{"formula": "cubic SnTiO3", "sg": "Pm-3m", "xc": "MACE-MPA-0 (machine-learned potential)", "lowest optical phonon at the zone centre (negative if imaginary) [cm⁻¹]": -196.0}